Calculated properties

## hydroxylated α-Al2O3(1-102), with 4.1 terminal OH and 4.1 bridging OH per nm², after adsorbing 1.6 HCl per nm², removal of one surface atom as H2O(g), periodic surface cell, 1.22 nm² in area
r2SCAN+rVV10 results
remark: not checked against measurements; an upper bound; the starting surface has a lower form
energy of removal at the most favourable site found, using surface ligands where any are needed: 1.88 eV

## clean InP(110) surface after uptake of 10.9 Cl atoms/nm², removal of one surface atom as InCl(g), periodic surface cell, 1.47 nm² in area
rev-vdW-DF2//r2SCAN+rVV10 results
remark: not checked against measurements; a rebuilt layer, which a real surface needn't reach; an upper bound
energy of removal at the most favourable site found, using surface ligands where any are needed: 1.65 eV

## Br adsorbed on clean Nb(110), coverage 9.8 nm⁻², removal of one surface atom as NbBr5(g), periodic surface cell, 0.92 nm² in area
rev-vdW-DF2//r2SCAN+rVV10 results
remark: not checked against measurements; an upper bound
energy of removal at the most favourable site found, using surface ligands where any are needed: 6.16 eV

## initially bare Si0.5Ge0.5(100), with buckled dimers (p(2×2)), after adsorbing 4.9 H per nm², removal of one surface atom as SiH(g), 1.23 nm² cell
rev-vdW-DF2//r2SCAN+rVV10 results
remark: not checked against measurements; an upper bound; one random arrangement of the alloy
energy of removal at the most favourable site found, using surface ligands where any are needed: 5.70 eV

## tetragonal SrTiO3(001) (SrO termination), clean at the outset, after O→F exchange of 5.0 O per nm² with 2 F per O removed, removal of one surface atom as TiF4(g), periodic surface cell, 1.21 nm² in area
RPBE//r2SCAN+rVV10 results
remark: not checked against measurements; a rebuilt layer, which a real surface needn't reach; an upper bound
energy of removal at the most favourable site found, using surface ligands where any are needed: 5.14 eV

## initially clean amorphous HfO2 after adsorption of 10.0 HCl/nm², removal of one surface atom as HfCl4(g), periodic surface cell, 1.20 nm² in area
HSE06//r2SCAN+rVV10 results
remark: not checked against measurements; a rebuilt layer, which a real surface needn't reach; an upper bound; one patch of a glass that a learned potential made
energy of removal at the most favourable site found, using surface ligands where any are needed: 1.30 eV

## O adsorbed on clean Rh(111), coverage 16.1 nm⁻², removal of one surface atom as Rh(g), periodic surface cell, 0.75 nm² in area
r2SCAN+rVV10 results
remark: not checked against measurements; an upper bound; its electronic state is in doubt; r2SCAN+rVV10's magnetism here may be an artefact
energy of removal at the most favourable site found, using surface ligands where any are needed: 7.33 eV

## GaN(0001) at θ(F) = 0.75 ML with respect to top-layer Ga, with 3.8 × 10¹⁴ HF cm⁻² adsorbed, removal of one surface atom as GaF3(g), periodic surface cell, 1.05 nm² in area
HSE06//r2SCAN+rVV10 results
remark: not checked against measurements; a rebuilt layer, which a real surface needn't reach; an upper bound; the polar slab has an unscreened field
energy of removal at the most favourable site found, using surface ligands where any are needed: 3.33 eV

## H-terminated Ge(110) (one H per top Ge atom) with 0.7 H per nm² replaced by Cl, removal of one surface atom as GeCl(g), periodic surface cell, 1.36 nm² in area
r2SCAN+rVV10 results
remark: not checked against measurements; an upper bound
energy of removal at the most favourable site found, using surface ligands where any are needed: 4.65 eV

## C54-TiSi2(001), restructured from the clean surface, after adsorbing 3.8 O per nm², removal of one surface atom as SiO(g), periodic surface cell, 1.57 nm² in area
RPBE//r2SCAN+rVV10 results
remark: not checked against measurements; a rebuilt layer, which a real surface needn't reach; an upper bound
energy of removal at the most favourable site found, using surface ligands where any are needed: 2.63 eV

## HF/anatase-TiO2(001) (coverage 10.9 nm⁻², clean starting surface), removal of one surface atom as H2O(g), periodic surface cell, 1.28 nm² in area
RPBE//r2SCAN+rVV10 results
remark: not checked against measurements; a rebuilt layer, which a real surface needn't reach; an upper bound; the starting surface has a lower form
energy of removal at the most favourable site found, using surface ligands where any are needed: 0.33 eV

## diamond(111), with one H on each top C atom, after adsorbing 1.1 HF per nm², removal of one surface atom as CF(g), periodic surface cell, 0.88 nm² in area
r2SCAN+rVV10 results
remark: not checked against measurements; a rebuilt layer, which a real surface needn't reach; an upper bound; this coverage is unstable against its neighbours, or a lower structure was missed
energy of removal at the most favourable site found, using surface ligands where any are needed: 8.66 eV

## initially pristine α-MoO3(010) with HF adsorbed at 7.0 nm⁻², removal of one surface atom as H2O(g), periodic surface cell, 1.29 nm² in area
RPBE//r2SCAN+rVV10 results
remark: not checked against measurements; a rebuilt layer, which a real surface needn't reach; an upper bound; the slab may be too thin
energy of removal at the most favourable site found, using surface ligands where any are needed: 0.63 eV

## clean GaAs(110) surface after uptake of 11.8 H atoms/nm², removal of one surface atom as AsH3(g), periodic surface cell, 1.35 nm² in area
HSE06//r2SCAN+rVV10 results
remark: not checked against measurements; a rebuilt layer, which a real surface needn't reach; an upper bound
energy of removal at the most favourable site found, using surface ligands where any are needed: 1.31 eV

## F-terminated Si(111) (one F per top Si atom) with 6.9 F per nm² additionally adsorbed, removal of one surface atom as SiF3(g), periodic surface cell, 1.15 nm² in area
HSE06//r2SCAN+rVV10 results
remark: not checked against measurements; a rebuilt layer, which a real surface needn't reach; an upper bound
energy of removal at the most favourable site found, using surface ligands where any are needed: 2.18 eV

## rearranged hydroxylated h-La2O3(0001) (OH-terminated) + 3.3 adsorbed HCl/nm², removal of one surface atom as LaCl3(g), periodic surface cell, 1.20 nm² in area
r2SCAN+rVV10 results
remark: not checked against measurements; a rebuilt layer, which a real surface needn't reach; an upper bound
energy of removal at the most favourable site found, using surface ligands where any are needed: 6.57 eV

## initially bare 4H-SiC(11-20), after adsorbing 11.2 F per nm², removal of one surface atom as SiF4(g), 1.07 nm² cell
RPBE//r2SCAN+rVV10 results
remark: not checked against measurements; a rebuilt layer, which a real surface needn't reach; an upper bound
energy of removal at the most favourable site found, using surface ligands where any are needed: 2.11 eV

## rearranged form of bare monoclinic ZrO2(001), after adsorbing 11.2 HF per nm², removal of one surface atom as H2O(g), 1.07 nm² cell
HSE06//r2SCAN+rVV10 results
remark: not checked against measurements; a rebuilt layer, which a real surface needn't reach; an upper bound
energy of removal at the most favourable site found, using surface ligands where any are needed: 0.59 eV

## O adsorbed on clean Ir(111), coverage 11.8 nm⁻², removal of one surface atom as IrO3(g), periodic surface cell, 0.76 nm² in area
RPBE//r2SCAN+rVV10 results
remark: not checked against measurements; a rebuilt layer, which a real surface needn't reach; an upper bound
energy of removal at the most favourable site found, using surface ligands where any are needed: 1.41 eV

## AlN(10-10) whose top Al and N atoms carry one NH2 and one H respectively, after adsorbing 2.2 HF per nm², removal of one surface atom as NH3(g), periodic surface cell, 0.93 nm² in area
RPBE//r2SCAN+rVV10 results
remark: not checked against measurements; an upper bound
energy of removal at the most favourable site found, using surface ligands where any are needed: 0.07 eV

## (111)-oriented bixbyite Y2O3 fluorinated to 3.1 bridging F per nm² and then covered with 1.0 adsorbed HF per nm², removal of one surface atom as YF3(g), periodic surface cell, 1.94 nm² in area
RPBE//r2SCAN+rVV10 results
remark: not checked against measurements; an upper bound
energy of removal at the most favourable site found, using surface ligands where any are needed: 5.64 eV

## O adsorbed on clean Au(111), coverage 20.6 nm⁻², removal of one surface atom as AuO(g), periodic surface cell, 0.87 nm² in area
RPBE//r2SCAN+rVV10 results
remark: not checked against measurements; a rebuilt layer, which a real surface needn't reach; an upper bound
energy of removal at the most favourable site found, using surface ligands where any are needed: 3.56 eV

## initially bare ZrN(100), after adsorbing 9.5 Br per nm², removal of one surface atom as ZrBr4(g), 0.84 nm² cell
rev-vdW-DF2//r2SCAN+rVV10 results
remark: not checked against measurements; an upper bound
energy of removal at the most favourable site found, using surface ligands where any are needed: 2.75 eV

## previously adsorbate-free (110) face of rutile-structure GeO2 loaded with 3.7 HCl per square nanometer, removal of one surface atom as H2O(g), periodic surface cell, 1.07 nm² in area
rev-vdW-DF2//r2SCAN+rVV10 results
remark: not checked against measurements; an upper bound; sensitive to the slab's thickness
energy of removal at the most favourable site found, using surface ligands where any are needed: 3.05 eV